Bi₃GaO [Pm3̄m] by DFT-r2SCAN -> formation enthalpy 0.1 eV/atom
GaAl₃BAs₅ [R3m] by DFT-r2SCAN -> formation enthalpy -0.4 eV/atom